Simulation summary

[DFT (PBEsol)] Ge diffusion along the Σ7 (21-30)[0001] symmetric tilt grain boundary in hcp Ru (remark: the same calculation in r2SCAN missed its lab check): segregation energy, E_seg, with respect to the most stable bulk site in Ru (negative for attraction) = -1.27 eV